Computed values

* orthorhombic Zn₆Se₄TeS (space group C222): DFT-r2SCAN effective mass of electrons 0.13 m₀
* rhombohedral Ru₂NiAl₄ (space group R3̄m): DFT-r2SCAN C33 215.9 GPa, C44 52.87 GPa, VRH Poisson's ratio 0.333, longitudinal sound speed in the polycrystalline material 6.351 km/s, polycrystalline shear wave velocity 3.177 km/s, Debye temperature derived from elastic moduli 438.5 K